We ran DFT (r2SCAN) on the neutral indium vacancy (V_In) (site 4 of 4) in Mg₂In₉Sn (No. 123) (supercell of 24 atoms) and found that its D(E) averaged from about 0.4 eV below to about 0.4 eV above E_F is 0.425 states/eV per atom. When phosphorus at the nitrogen position (P_N) (site 5 of 7) in Hf₃Zr₃TiN₇ (No. 107) (doped with 14.3% phosphorus) is calculated with DFT (LDA), the D(E) averaged from about 0.4 eV below to about 0.4 eV above E_F is 0.360 states/eV per atom. When Sc₈Ge₃BiTe₄ (No. 166) is calculated with MGGAC, the D(E) averaged from about 0.4 eV below to about 0.4 eV above E_F is 0.231 states/eV per atom. When Ru substituting for In in InBi (P4/nmm) (1 in 16) is calculated with hybrid DFT (HSE06), the D(E) averaged from about 0.4 eV below to about 0.4 eV above E_F is 0.358 states/eV per atom. When a neutral native gallium interstitial (Gaᵢ) in Pt₂GaSi (No. 11) (supercell of 32 atoms) is calculated with v2-sregTM, the D(E) averaged from about 0.4 eV below to about 0.4 eV above E_F is 0.219 states/eV per atom. We ran DFT (LDA) on Au₇CuSn₈ (No. 164) and found that its D(E) averaged from about 0.4 eV below to about 0.4 eV above E_F is 0.358 states/eV per atom. We ran r²SCAN+SOC on a neutral ruthenium-on-aluminum antisite (Ru_Al) (next to 10 Al and 1 Ru) in RuNiAl₁₂ (No. 38) (supercell of 42 atoms) and found that its D(E) averaged from about 0.4 eV below to about 0.4 eV above E_F is 0.343 states/eV per atom. When Ga substituting for Ge in K4Au7Ge2 (R-3m) (1 in 4) is calculated with BLYP, the D(E) averaged from about 0.4 eV below to about 0.4 eV above E_F is 0.237 states/eV per atom. When the neutral titanium vacancy (V_Ti) in Ti₃Bi (No. 223) (supercell of 32 atoms) is calculated with DFT-PBEsol, the D(E) averaged from about 0.4 eV below to about 0.4 eV above E_F is 1.445 states/eV per atom. When the neutral arsenic vacancy (V_As) in BaMn₂As₂O (No. 123) (supercell of 24 atoms) is calculated with DFT (r2SCAN), the D(E) averaged from about 0.4 eV below to about 0.4 eV above E_F is 0.331 states/eV per atom, the net spin magnetisation per cell is 0.004 Bohr magnetons and the maximum atom-resolved spin moment is 3.927 Bohr magnetons. When YHf₂N₃ (No. 12) is calculated with DFT (r2SCAN), the D(E) averaged from about 0.4 eV below to about 0.4 eV above E_F is 0.239 states/eV per atom. We ran DFT-PBEsol on CaLa₂Ru (No. 12) and found that its D(E) averaged from about 0.4 eV below to about 0.4 eV above E_F is 0.841 states/eV per atom. When silver at the zinc position (Ag_Zn) (next to 1 W, 5 Zn and 8 Zr) in Zr₄WZn₃ (No. 123) (1 of 12 replaced) is calculated with optPBE-vdW, the D(E) averaged from about 0.4 eV below to about 0.4 eV above E_F is 0.756 states/eV per atom. When a neutral As vacancy (site 2 of 3) in Ca2ScPd3As4 (P-4m2) (40-atom cell) is calculated with r²SCAN+SOC, the D(E) averaged from about 0.4 eV below to about 0.4 eV above E_F is 0.337 states/eV per atom. We ran DFT-PBEsol on silicon at the germanium position (Si_Ge) in Cu₂HgGeSe₃Te (No. 8) (1 of 4 replaced) and found that its D(E) averaged from about 0.4 eV below to about 0.4 eV above E_F is 0.140 states/eV per atom. We ran DFT (LDA) on NbRh (No. 51) and found that its D(E) averaged from about 0.4 eV below to about 0.4 eV above E_F is 0.914 states/eV per atom. We ran hybrid DFT (HSE06) on the neutral scandium vacancy (V_Sc) in YSc₂Hf₃N₆ (No. 12) (supercell of 36 atoms) and found that its D(E) averaged from about 0.4 eV below to about 0.4 eV above E_F is 0.177 states/eV per atom. We ran GAM on platinum at the gold position (Pt_Au) in NbAu₂ (No. 191) (doped with 3.12% platinum) (remark: doubtful: the cells may differ in a second way, such as a distortion that only some of them made, so their differences needn't come from the stated change) and found that its D(E) averaged from about 0.4 eV below to about 0.4 eV above E_F is 0.400 states/eV per atom. We ran HISS on nickel at the platinum position (Ni_Pt) (site 2 of 3) in Pt₅Zn (No. 123) (1 of 20 replaced) and found that its D(E) averaged from about 0.4 eV below to about 0.4 eV above E_F is 0.709 states/eV per atom. We ran hybrid DFT (HSE06) on a neutral native indium interstitial (Inᵢ) in In₃Ga₃AsSb₅ (No. 8) (supercell of 36 atoms) and found that its D(E) averaged from about 0.4 eV below to about 0.4 eV above E_F is 0.110 states/eV per atom. When Ag substituting for Mg in MgY4Ga3 (P4/mmm) (1 in 4) is calculated with DFT (r2SCAN), the D(E) averaged from about 0.4 eV below to about 0.4 eV above E_F is 0.521 states/eV per atom. When a neutral La vacancy in LaPd5Al2 (I4/mmm) (32-atom cell) is calculated with DFT (r2SCAN), the D(E) averaged from about 0.4 eV below to about 0.4 eV above E_F is 0.328 states/eV per atom. We ran DFT-PBEsol on InAu₂Sb (No. 59) and found that its D(E) averaged from about 0.4 eV below to about 0.4 eV above E_F is 0.349 states/eV per atom. We ran TM on Hf₂ZrTiIr₈Zn₄ (No. 44) and found that its D(E) averaged from about 0.4 eV below to about 0.4 eV above E_F is 0.357 states/eV per atom. We ran DFT-PBEsol on zinc-blende manganese mononitride (remark: doubtful: a reported test of magnetic order or of stability may not show what is said of it) and found that its D(E) averaged from about 0.4 eV below to about 0.4 eV above E_F is 0.926 states/eV per atom. When the neutral gold vacancy (V_Au) (next to 1 In and 8 Mg) in Mg₃Au₂In (No. 26) (supercell of 24 atoms) is calculated with DFT-PBEsol (remark: doubtful), the D(E) averaged from about 0.4 eV below to about 0.4 eV above E_F is 0.310 states/eV per atom. When MoIrRh₃Ni₃ (No. 115) is calculated with r²SCAN+rVV10, the D(E) averaged from about 0.4 eV below to about 0.4 eV above E_F is 1.354 states/eV per atom. We ran BEEF-vdW on C substituting for N in Ti3Ga2N (P4132) (1 in 4) and found that its D(E) averaged from about 0.4 eV below to about 0.4 eV above E_F is 0.784 states/eV per atom. We ran r²SCAN+SOC on Cr substituting for V in NbVAl2 (P4/mmm) (25% Cr) and found that its D(E) averaged from about 0.4 eV below to about 0.4 eV above E_F is 0.575 states/eV per atom, its net spin magnetisation per cell is 5.561 Bohr magnetons, its maximum atom-resolved spin moment is 3.321 Bohr magnetons and its largest single-atom μ_orb (magnitude) is 0.026 Bohr magnetons. We ran DFT (r2SCAN) on the neutral hydrogen interstitial (Hᵢ) in Zr₅C₃N₂ (No. 166) (supercell of 40 atoms) and found that its D(E) averaged from about 0.4 eV below to about 0.4 eV above E_F is 0.225 states/eV per atom. We ran hybrid DFT (HSE06) on arsenic at the antimony position (As_Sb) (9-fold site) in BaPd₆Sb₄ (No. 187) (1 of 12 replaced) and found that its D(E) averaged from about 0.4 eV below to about 0.4 eV above E_F is 0.366 states/eV per atom. We ran DFT-PBEsol on niobium at the cobalt position (Nb_Co) in L12 VCo₃ (doped with 16.7% niobium) and found that its D(E) averaged from about 0.4 eV below to about 0.4 eV above E_F is 1.014 states/eV per atom.